amorphous phase of In-Ga-Zn-O with 1:4:1 cation stoichiometry, Ga atom (bonded to 5 O at 1.87 to 2.13 Å), quenched sample no. 5, free of defects / r2SCAN meta-GGA (remark: such values missed their lab check; a learned potential made the glass) / ⁷¹Ga quadrupole coupling C_Q (eQV_zz/h) -13.1 MHz / quadrupolar asymmetry parameter ηQ 0.76
amorphous Ga-Zn oxide (Ga:Zn = 5:1), Ga atom (bonded to 5 O at 1.88 to 2.04 Å), defect-free, quenched sample 7 / HSE06 on r2SCAN geometries (remark: such values missed their lab check; a learned potential made the glass; the sign means little, as η is near 1) / ⁷¹Ga quadrupole coupling C_Q (eQV_zz/h) 29.8 MHz
amorphous Ga2O3, Ga atom (bonded to 4 O; to 5 O without the defect; 2.14 Å from the defect) at an O vacancy (charge +2; the missing O was bonded to 3 Ga; nearest metals Ga at 2.1 Å, Ga at 2.1 Å, Ga at 2.2 Å, Ga at 3.1 Å and Ga at 3.1 Å) / r2SCAN meta-GGA (remark: such values missed their lab check; a learned potential made the glass) / ⁷¹Ga quadrupole coupling C_Q (eQV_zz/h) 18.0 MHz / quadrupolar asymmetry parameter ηQ 0.57
amorphous phase of In-Ga-Zn-O with 2:3:1 cation stoichiometry, Ga atom (bonded to 4 O at 1.84 to 1.92 Å) (the lower in coupling of 2 such), quenched sample no. 7, free of defects / HSE06 on r2SCAN geometries (remark: such values missed their lab check; a learned potential made the glass) / ⁷¹Ga quadrupole coupling C_Q (eQV_zz/h) -15.9 MHz
indium gallium oxide (amorphous, 1 In per 5 Ga), Ga atom (bonded to 4 O at 1.86 to 1.88 Å), quenched sample no. 8, free of defects / r2SCAN meta-GGA (remark: such values missed their lab check; a learned potential made the glass) / ⁷¹Ga quadrupole coupling C_Q (eQV_zz/h) 17.1 MHz / quadrupolar asymmetry parameter ηQ 0.86
gallium zinc oxide (amorphous, 1 Ga per 1 Zn), Ga atom (neighbours O at 1.82, 1.85 and 1.86 Å; H at 1.65 Å; nearest metal Zn at 3.03 Å; 1.65 Å from the defect) at an O vacancy holding one H (charge +1; as H on metal; the missing O was bonded to 2 Ga and 1 Zn; nearest metals Zn at 1.9 Å, Ga at 2.0 Å, Ga at 3.1 Å, Zn at 3.3 Å and Zn at 3.5 Å) / r2SCAN meta-GGA (remark: such values missed their lab check; a learned potential made the glass) / ⁷¹Ga quadrupole coupling C_Q (eQV_zz/h) -9.1 MHz / quadrupolar asymmetry parameter ηQ 0.35
amorphous In-Ga oxide (In:Ga = 1:2), Ga atom (bonded to 5 O; 2.11 Å from the defect) at an O vacancy (charge +2; the missing O was bonded to 2 In and 1 Ga; nearest metals Ga at 2.1 Å, In at 2.2 Å, In at 2.4 Å, Ga at 2.9 Å and Ga at 3.4 Å) / LAK on r2SCAN geometries (remark: such values missed their lab check; a learned potential made the glass; the sign means little, as η is near 1) / ⁷¹Ga quadrupole coupling C_Q (eQV_zz/h) 7.0 MHz
indium gallium oxide (amorphous, 3 In per 1 Ga), Ga atom (bonded to 4 O; 3.72 Å from the defect) at an O vacancy holding one H (charge +1; as H on metal; the missing O was bonded to 3 In and 1 Ga; nearest metals In at 2.0 Å, In at 2.1 Å, Ga at 2.1 Å, In at 2.7 Å and Ga at 3.7 Å) / LAK on r2SCAN geometries (remark: such values missed their lab check; a learned potential made the glass; the sign means little, as η is near 1) / ⁷¹Ga quadrupole coupling C_Q (eQV_zz/h) 22.9 MHz
amorphous phase of In-Ga-Zn-O with 1:2:1 cation stoichiometry, Ga atom (bonded to 4 O; 3.90 Å from the defect) at an O vacancy holding one H (charge +1; as H on metal; the missing O was bonded to 1 In and 2 Ga; nearest metals Ga at 1.8 Å, Ga at 2.2 Å, In at 3.3 Å, In at 3.4 Å and Ga at 3.5 Å) / r2SCAN meta-GGA (remark: such values missed their lab check; a learned potential made the glass) / ⁷¹Ga quadrupole coupling C_Q (eQV_zz/h) 15.8 MHz / quadrupolar asymmetry parameter ηQ 0.76
amorphous phase of In-Ga-Zn-O with 3:2:1 cation stoichiometry, Ga atom (neighbours O at 1.88, 1.89, 1.90, 2.04 and 2.09 Å; nearest metal In at 3.13 Å; 2.39 Å from the defect) at interstitial H (charge +1; as a hydroxyl; nearest metals Zn at 2.3 Å, Ga at 2.4 Å, In at 2.6 Å, Ga at 3.0 Å and In at 3.0 Å) / HSE06 on r2SCAN geometries (remark: such values missed their lab check; a learned potential made the glass) / ⁷¹Ga quadrupole coupling C_Q (eQV_zz/h) 18.5 MHz / quadrupolar asymmetry parameter ηQ 0.63
gallium zinc oxide (amorphous, 2 Ga per 1 Zn), Ga atom (bonded to 5 O at 1.83 to 2.13 Å), quenched sample no. 6, free of defects / HSE06 on r2SCAN geometries (remark: such values missed their lab check; a learned potential made the glass) / ⁷¹Ga quadrupole coupling C_Q (eQV_zz/h) -12.7 MHz
amorphous In-Ga-Zn oxide (In:Ga:Zn = 2:1:3), Ga atom (bonded to 4 O; 3.77 Å from the defect) at an O vacancy with one H 3.7 Å away (charge +1; as H on metal; the missing O was bonded to 3 In and 2 Zn; the metals nearest to the vacant site are Zn at 2.2 Å, In at 2.2 Å, In at 2.3 Å, In at 2.5 Å and Zn at 2.5 Å) / LAK on r2SCAN geometries (remark: such values missed their lab check; a learned potential made the glass) / ⁷¹Ga quadrupole coupling C_Q (eQV_zz/h) 17.4 MHz
gallium zinc oxide (amorphous, 1 Ga per 5 Zn), Ga atom (bonded to 5 O; to 4 O without the defect; 3.72 Å from the defect) at an O vacancy holding two H (charge 0; as two H on metals; the missing O was bonded to 1 Ga and 3 Zn; nearest metals Zn at 1.6 Å, Ga at 2.0 Å, Zn at 2.2 Å, Zn at 2.3 Å and Ga at 3.3 Å) / HSE06 on r2SCAN geometries (remark: such values missed their lab check; a learned potential made the glass) / ⁷¹Ga quadrupole coupling C_Q (eQV_zz/h) 8.5 MHz
indium gallium oxide (amorphous, 1 In per 1 Ga), Ga atom (bonded to 5 O; 3.02 Å from the defect) at an O vacancy (charge +2; the missing O was bonded to 2 In and 1 Ga; nearest metals In at 2.1 Å, In at 2.7 Å, Ga at 3.0 Å, Ga at 3.0 Å and Ga at 3.2 Å) / HSE06 on r2SCAN geometries (remark: such values missed their lab check; a learned potential made the glass; includes a lasting rearrangement of the glass) / ⁷¹Ga quadrupole coupling C_Q (eQV_zz/h) 17.5 MHz
amorphous In-Ga oxide (In:Ga = 2:1), Ga atom (bonded to 5 O; 3.60 Å from the defect) at an O vacancy (charge 0; the missing O was bonded to 2 In and 2 Ga; nearest metals Ga at 1.6 Å, Ga at 1.7 Å, In at 2.6 Å, In at 2.8 Å and Ga at 3.4 Å) / HSE06 on r2SCAN geometries (remark: such values missed their lab check; a learned potential made the glass; includes a lasting rearrangement of the glass) / ⁷¹Ga quadrupole coupling C_Q (eQV_zz/h) 15.0 MHz